Computed values

Compound	System	Functional	Remark	Result
Si(111), with one H on each top Si atom	etch step (*Si)GeI3 + HF(g) → *SiH + GeI3F(g) (HF breaking the last Ge-Si back bond), 1.15 nm² cell	HSE06-D3(BJ)//r2SCAN+rVV10 with a ωB97M-V cluster correction	r2SCAN+rVV10 missed its lab check on barriers	activation energy from the adsorbed state 2.71 eV; ΔETS (relative to the separated reactants) 2.50 eV; reverse activation energy from the adsorbed products 2.49 eV
low-cristobalite SiO2(101) surface with 4.9 F per 100 Å²	etch step (*O)SiF3 + H(g) → *OH + SiF3(g) (H• breaking the last Si-O back bond, from the O side; once the site has reacted with 2 HF), 1.63 nm² cell	RPBE//r2SCAN+rVV10	r2SCAN+rVV10 missed its lab check on barriers; a lower path may exist; semilocal DFT tends to lower or remove radicals' barriers	activation energy from the adsorbed state 1.34 eV; ΔETS vs. isolated reactants 1.44 eV; reverse activation energy relative to the adsorbed products 1.11 eV; overall energy barrier (largest increase from any state to a subsequent one, including desorption) 1.44 eV
amorphous TiO2 with 4.1 OH per nm²	reaction O-H* + MoCp2H2 → O-MoH(C5H5)2* + H2 (MoCp2H2 = bis(cyclopentadienyl)dihydridomolybdenum), 1.46 nm² cell	optB88-vdW//r2SCAN+rVV10	r2SCAN+rVV10 missed its lab check on barriers; one patch of a glass that a learned potential made	activation barrier from the adsorbed state 1.26 eV; saddle-point energy relative to the isolated reactants -0.25 eV
otherwise unpassivated Ge(001)-(2×1)	reaction Cl* + H* → HCl(g) (recombinative desorption) at neighbouring atoms of two dimers in one row (Ge-Cl and Si-H), 2.56 nm² cell	rev-vdW-DF2//r2SCAN+rVV10	r2SCAN+rVV10 missed its lab check on barriers; no saddle was found	barrier height 1.83 eV
bare TiN(100)	reaction Si(nBu)(OH)3 → C4H11O3Si* + H* (by O-H scission, with the H going to the surface's N; Si(nBu)(OH)3 = butyltrihydroxysilane), 1.16 nm² cell	RPBE//r2SCAN+rVV10	r2SCAN+rVV10 missed its lab check on barriers	activation barrier from the adsorbed state 0.19 eV; saddle-point energy relative to the isolated reactants 0.41 eV
bare W(110)	reaction SiMe3(NMe2) → C5H14NSi* + H* (by C-H scission; SiMe3(NMe2) = (dimethylamino)trimethylsilane), 1.13 nm² cell	RPBE//r2SCAN+rVV10	r2SCAN+rVV10 missed its lab check on barriers	activation barrier from the adsorbed state 0.53 eV; saddle-point energy relative to the isolated reactants 1.07 eV
amorphous Si3N4 with 4.3 NH2 and 4.3 NH per nm², carrying the product of Mo(CO)6 → Mo(CO)5* + CO	reaction Mo(CO)5* + H2 → Mo(CO)5(H2) (which leaves the surface), 1.16 nm² cell	optB88-vdW//r2SCAN+rVV10	not checked against measurements; its edge-sharing tetrahedra may be unusually reactive; one patch of a glass that a learned potential made; the slab has a lower form	activation barrier from the adsorbed state 1.03 eV; saddle-point energy relative to the isolated reactants 0.90 eV; ΔE_rxn (separated reactants → adsorbed products) 0.53 eV; reaction energy from the separated reactants to the separated products 1.29 eV; by-product desorption energy 0.76 eV
amorphous Al2O3 with 7.2 OH per nm², carrying the product of O-H* + MoOCl4 → O-MoOCl3* + HCl	reaction MoOCl3* + H2 → MoHCl3(OH)*, 1.11 nm² cell	ωB97M-V//r2SCAN+rVV10	not checked against measurements; one patch of a glass that a learned potential made; the slab has a lower form	activation barrier from the adsorbed state 2.13 eV; saddle-point energy relative to the isolated reactants 1.98 eV; E(adsorbed products) − E(separated reactants), with the surface annealed 0.30 eV
clean Mo(110)	reaction HBpin → C6H12BO2* + H* (by C-H scission; HBpin = pinacolborane), 1.12 nm² cell	r2SCAN+rVV10	this method missed its lab check on barriers	activation barrier from the adsorbed state 0.70 eV; saddle-point energy relative to the isolated reactants -1.42 eV
clean Cu(111)	reaction CoCp2 → C10H9Co* + H* (by C-H scission; CoCp2 = bis(cyclopentadienyl)cobalt), 0.88 nm² cell	RPBE//r2SCAN+rVV10	r2SCAN+rVV10 missed its lab check on barriers	activation barrier from the adsorbed state 1.34 eV; saddle-point energy relative to the isolated reactants 1.37 eV
amorphous HfO2 with 6.7 OH per nm²	reaction APTES → C9H22NO3Si* + H* (by N-H scission; APTES = (3-aminopropyl)triethoxysilane), 1.19 nm² cell	r2SCAN+rVV10	this method missed its lab check on barriers; a higher saddle may lie on the way; an unconfirmed saddle; one patch of a glass that a learned potential made	activation barrier from the adsorbed state 1.24 eV; saddle-point energy relative to the isolated reactants -0.85 eV
clean Co(0001)	reaction H2 → H* + H* (dissociative adsorption), 0.84 nm² cell	rev-vdW-DF2//r2SCAN+rVV10	r2SCAN+rVV10 missed its lab check on barriers	activation energy from the adsorbed state 0.06 eV; energy of the transition state above the separated reactants -0.21 eV; activation energy for the back reaction 0.77 eV
hydroxylated monoclinic ZrO2(-111), with 4.5 bridging OH per nm²	reaction Ru(tmm)(CO)3 → Ru(tmm)(CO)2* + CO (Ru(tmm)(CO)3 = tricarbonyl(trimethylenemethane)ruthenium), 1.33 nm² cell	ωB97M-V//r2SCAN+rVV10	r2SCAN+rVV10 missed its lab check on barriers	activation barrier from the adsorbed state 1.51 eV; saddle-point energy relative to the isolated reactants 0.69 eV
Ru(0001) with 1.0×10¹⁴ Cl/cm² on its terrace	etch step *RuO2 + *Cl → RuO2Cl(g) (the Ru is an adatom, and takes Cl from the terrace), 1.01 nm² cell	rev-vdW-DF2//r2SCAN+rVV10	not checked against measurements; a structure isn't fully relaxed; its electronic state is in doubt	activation barrier from the start of the path 1.07 eV; reverse activation energy from the adsorbed products 0.15 eV
BSG (Si30B8O72, B:Si = 4:15)	reaction B-O + H2O → B-OH + H-O of one molecule with one B-O bond, at one 1.37 Å bond picked as typical, with the attacked B bonded to 3 O, and the leaving O to 1 B and 1 Si at an angle of 130° to the bond	rev-vdW-DF2 on r2SCAN+rVV10 geometries	barely checked against measurements; the glass is a bond-switching model; other bonds change too; probably about 0.2 eV too low, to judge by coupled cluster on molecules	energy barrier relative to the most stable pre-reaction complex at the bond 1.36 eV
otherwise clean Ge(001)-2x1 strained in plane by +1.5%	reaction SiH2* → SiH* + H* (decomposition of an adsorbed fragment; the group's H moves to a surface Ge atom that is two bonds from its site) bridging the two atoms of one dimer (Ge and Ge), 2.64 nm² cell	HSE06-D3(BJ)//r2SCAN+rVV10	r2SCAN+rVV10 missed its lab check on barriers	barrier height 1.52 eV; activation energy for the back reaction 1.21 eV
amorphous In2O3	reaction In-O + H2O → In-OH + H-O of one molecule with one In-O bond, at the bond with the lowest transition state found	r2SCAN on r2SCAN+rVV10 geometries	barely checked against measurements; a learned potential made the glass; probably about 0.2 eV too low, to judge by coupled cluster on molecules; the search is unsure in glasses with a metal; the molecule may have easier ways to react; the attacked bond doesn't fully break	energy barrier relative to the most stable pre-reaction complex at the bond 0.47 eV